Simulation summary

formula; space group; system; functional; remark; result
InP (110) surface, no adsorbates; -; "etch step *PH2 + *PH → *P + PH3(g) (PH3 forming from PH2 and a neighbouring PH; once the site has reacted with 3 HCl), surface area of 1.47 nm² per cell"; HSE06-D3(BJ)//r2SCAN+rVV10; "not checked against measurements; a higher saddle may lie on the way; the initial surface may have a lower form; the reference surface relaxed to a lower form; the saddle covers only a later part of the step"; activation barrier (from the start of the path) 0.55 eV
Cl_Cu at the Al-terminated θ-CuAl2(001)/N-terminated WC-type TaN(0001) coincidence interface; -; one solute atom per 1.08 nm², with TaN strained 0.1% and -3.7% to fit a 3:15 surface-cell match at 15° rotation; RPBE; "not checked against measurements; an idealized interface, with no sites tried inside the TaN; the solute relaxes over 1 Å off that site"; segregation energy from its most stable form, off the lattice sites beside an empty Cu site, in bulk CuAl2 (negative if bound) (most stable site) -2.25 eV
CH3OH(a) → CH2OH(a) + H(a) on Ru(10-15) precovered with 1.2 2,4-dimethylpentadienyl/nm²; -; 1.69 nm² cell, dmpd: 2,4-dimethylpentadienyl; optB88-vdW//rev-vdW-DF2; not checked against measurements; reaction energy (each species adsorbed separately) -0.36 eV
HfO2:(Si,Ce) in the polar Pca2₁ phase, on 3.12% and 3.12% of cation sites respectively; -; cell and ions relaxed to zero stress, single Hf30SiCeO64 SQS cell, single-domain state, 1 along the long axis, 3 along P measured from the fluorite phase; DFT-PBEsol; not checked against measurements; "piezoelectric constant e33 -1.50 C/m²; piezoelectric constant e31 -1.87 C/m²; piezoelectric constant e32 -1.47 C/m²; piezoelectric constant e15 -0.34 C/m²; piezoelectric constant e24 0.74 C/m²"
(101) surface of α-cristobalite SiO2 with a single-silanol density of 4.9 nm⁻²; -; "etch step (*O)SiF3 + HF(g) + MeOH(g) → *OH + CH3OH(g) + SiF4(g) (HF breaking the last Si-O back bond, with MeOH as the proton's relay; once the site has reacted with 2 HF), simulation cell of 1.63 nm²"; RPBE//r2SCAN+rVV10; "r2SCAN+rVV10 missed its lab check on barriers; the saddle may be that of another motion"; "activation barrier (from the adsorbed state) 1.11 eV; transition-state energy (relative to the separated reactants) 0.79 eV; reverse barrier (from the adsorbed products) 1.35 eV; overall barrier (largest rise from any state to a later one, desorption included) 1.11 eV"
MgSe2Zn; P-4m2, #115; Ta atom occupying a Mg lattice site, ordered alloy, at the chemical-potential limit that minimizes the defect formation energy, μ_Ta = -0.11 eV and μ_Mg = -1.5 eV referenced to the elements; r2SCAN+rVV10 with HSE06 band edges; "an unsure finite-size correction; not checked against measurements"; formation energy with Fermi level at valence band top (charge +3) -1.42 eV
ZB AsGa; -; interstitial Ti atom, defect charge +1, spin moment 3 μ_B, concentration 1·10²⁰ cm⁻³, neglecting scattering by free electrons and holes; r2SCAN + T-matrix and Boltzmann transport; "this method missed its lab check on dopants that give free carriers; the defect's scattering is probably a little low; leaves out scattering by the defect's spin or reorientation"; "mean phonon-defect scattering rate (0.5 THz) 0.021 ns⁻¹; mean phonon-defect scattering rate (1 THz) 0.42 ns⁻¹; mean phonon-defect scattering rate (1.5 THz) 3.7 ns⁻¹; mean phonon-defect scattering rate (2 THz) 42 ns⁻¹; mean phonon-defect scattering rate (3 THz) 80 ns⁻¹; mean phonon-defect scattering rate (4 THz) 100 ns⁻¹"
a Si vacancy with added H near the interface of HfSiO4 on Si(001); -; 3.1 Å into the Si from interface 1, the upper (001) face of Si against HfSiO4; TASK; "one site in one model; shallow levels aren't counted; includes a wider rearrangement of the stack; its depth differs with its charge"; "stable charge with the Fermi level at the VBM of Si 1 e; stable charge with the Fermi level at the CBM of Si -1 e"